Q: What does r²SCAN+rVV10 shifted to the HSE06 gap give for FrK2Ag3Bi2 (#166)?
A: The refractive index at 589 nm (across c) is 3.97 and the refractive index at 589 nm (along c) is 5.16.

Task: estimate the r2SCAN result for Sr2LaF7 (R3m).
Answer: nearest neighbours (La–F) 2.36 Å, nearest neighbours (Sr–F) 2.37 Å and nearest neighbours (F–F) 2.44 Å

Q: What does r2SCAN give for ZrGa3Al2 (#65)?
A: The electrons per atom (filled shells, Zr 4d) is 3.4, the band centre from the Fermi level (filled shells, Zr 4d) is -2.55 eV, the electrons per atom (filled shells, Ga 4s) is 1.1, the band centre from the Fermi level (filled shells, Ga 4s) is -6.49 eV, the electrons per atom (filled shells, Ga 4p) is 2.1 and the band centre from the Fermi level (filled shells, Ga 4p) is -4.06 eV.

Task: estimate the r2SCAN result for Cs2KIrO6 (Fm-3m).
Answer: mean electron effective mass 1.40 electron masses

Task: estimate the r2SCAN result for the 119Sn Mössbauer spectrum of La8PtSn2 (C2/m).
Answer: isomer shift against CaSnO3 or SnO2 (Sn) 1.84 mm/s, quadrupole splitting (Sn) -0.58 mm/s, field gradient Vzz (Sn) 6.60 ×10²¹ V/m² and field gradient's asymmetry (Sn) 0.59

Task: estimate the r²SCAN+rVV10 result for Tl2Sc2NpS6 (C2/m).
Answer: sizes of spin moments (with spin-orbit coupling, Np) 2.75 μB

Q: What does r²SCAN+U shifted to the HSE06 gap give for Sr2ScMoO6 (C2/m)?
A: The theoretical onset above band gap is 1.53 eV, the onset of direct absorption at 10 per μm is 3.12 eV, the direct absorption at 589 nm is 0.64 per μm and the efficiency of an ideal solar cell 0.5 μm thick by direct absorption is 14.1 %.

Task: estimate the r²SCAN+U result for Ag3CrF7 (#65).
Answer: mean Bader charge (Ag) 0.98 e, mean Bader charge (Cr) 2.08 e and mean Bader charge (F) -0.72 e

Q: What does r2SCAN give for K2Hf(BO3)2 (R-3m)?
A: The formation energy is -2.87 eV per atom.

Q: What does r2SCAN give for NaTl2AsO4 (#11)?
A: The field gradient Vzz (Na) is 0.40 ×10²¹ V/m², the field gradient's asymmetry (Na) is 0.98, the quadrupole coupling size (Na) is 1.02 MHz, the highest NQR line (Na) is 0.584 MHz, the field gradient Vzz (As) is -1.29 ×10²¹ V/m² and the field gradient's asymmetry (As) is 0.30.

Task: estimate the r2SCAN result for Y3GeN2 (P63/mmc).
Answer: states at the Fermi level 0.17 per eV per atom

Task: estimate the r2SCAN result for AgSc(SeO4)2 (#12).
Answer: hole mass (at 23° from [101]) 3.7 m_e, hole mass (along b) 6.9 m_e and hole mass (at 14° from [10−1]) 8.8 m_e

Q: What does r2SCAN give for K3HF2 (Immm)?
A: The nearest neighbours (K–F) is 2.65 Å and the nearest neighbours (K–H) is 2.70 Å.

Task: estimate the r2SCAN result for HfTiPd4 (#12).
Answer: resistivity times mean free path along worst axis 19.8 ×10⁻¹⁶ Ω m²

Q: What does r²SCAN+U shifted to the HSE06 gap give for CrPO4·H2O (#15)?
A: The onset of direct absorption at 1 per μm is 4.83 eV, the theoretical onset above band gap is 0.80 eV, the onset of direct absorption at 10 per μm is 5.85 eV, the direct absorption at 589 nm is 0.00 per μm and the efficiency of an ideal solar cell 0.5 μm thick by direct absorption is 0.0 %.

Task: estimate the r2SCAN result for Y3Au4In2 (#38).
Answer: nearest neighbours (Au–In) 2.79 Å, nearest neighbours (Au–Au) 2.94 Å and nearest neighbours (Y–Au) 3.02 Å

Task: estimate the r2SCAN result for VCoGa (#189).
Answer: formation energy -0.22 eV per atom

Task: estimate the r²SCAN+rVV10 result for Sr5SiSb2 (#62).
Answer: bulk modulus 30 GPa

Q: What does r2SCAN give for MgMn3Pd4 (Fmmm)?
A: The nearest neighbours (Mn–Pd) is 2.69 Å and the nearest neighbours (Mg–Pd) is 2.72 Å.

Task: estimate the r2SCAN result for LaPdGeP (#129).
Answer: shear modulus 38.5 GPa, Young's modulus 101 GPa, Poisson ratio 0.31, density 6.74 g/cm³, hydrostatic bulk modulus 86.5 GPa and universal anisotropy index 0.32

Q: What does r2SCAN give for La2Pt4AgAl3 (#115)?
A: The colour CIELAB (L*) is 76, the colour CIELAB (a*) is 7, the colour CIELAB (b*) is 8 and the colour CIELAB (C*) is 11.

Q: What does r²SCAN+rVV10 give for C4H5CdN2O4P (#14)?
A: The hole mass (at 16° from the normal to the bc plane) is 1.8 m_e, the hole mass (at 16° from c) is 3.3 m_e and the hole mass (along b) is 4.6 m_e.

Task: estimate the r²SCAN+rVV10 result for Pb2AsI (#166).
Answer: interband ε2 (0.5 eV) 1.1, interband ε2 (0.75 eV) 1.9, interband ε2 (1 eV) 3.2, interband ε2 (1.25 eV) 5.8, interband ε2 (1.5 eV) 9.3 and interband ε2 (2 eV) 18

Q: What does r²SCAN + spin-orbit coupling give for K2MgHf2Se6 (C2/m)?
A: The valence spin splitting is 0.00 meV, the valence spin splitting coefficient α is 0.00 eV Å, the conduction spin splitting is 0.00 meV and the conduction spin splitting coefficient α is 0.00 eV Å.

Q: What does r2SCAN give for SrRhTeO6 (P-31c)?
A: The theoretical band gap is 0.32 eV.

Task: estimate the HSE06 result for Ba2Pt3NbO12 (#5).
Answer: theoretical band gap 0.00 eV

Task: estimate the r2SCAN result for TiTa2Sn (P4/mmm).
Answer: states at the Fermi level per eV per atom of its element (Ti 3d) 1.18, states at the Fermi level per eV per atom of its element (Ta 5d) 0.66, states at the Fermi level per eV per atom of its element (Sn 5s) 0.004 and states at the Fermi level per eV per atom of its element (Sn 5p) 0.14

Q: What does HSE06 give for C12H24N10O8Zn (P-1)?
A: The theoretical band gap is 4.20 eV.

Task: estimate the r²SCAN+rVV10 result for V2Te (P4/nmm).
Answer: net magnetic moment 0.00 μB per atom

Task: estimate the r2SCAN result for CrRh2Pd (#123).
Answer: reflectance (450 nm) 66 %, reflectance (550 nm) 70 %, reflectance (633 nm) 73 % and reflectance (650 nm) 74 %

Task: estimate the r²SCAN+rVV10 result for BaSrMgP2 (Cmc21).
Answer: bulk modulus 46 GPa

Task: estimate the r²SCAN+rVV10 result for PdPtTe3 (R-3).
Answer: electrons per atom (filled shells, Pd 4d) 9.2, band centre from the Fermi level (filled shells, Pd 4d) -3.49 eV, electrons per atom (filled shells, Pt 5d) 8.9, band centre from the Fermi level (filled shells, Pt 5d) -4.05 eV, electrons per atom (filled shells, Te 5s) 1.9 and band centre from the Fermi level (filled shells, Te 5s) -11.83 eV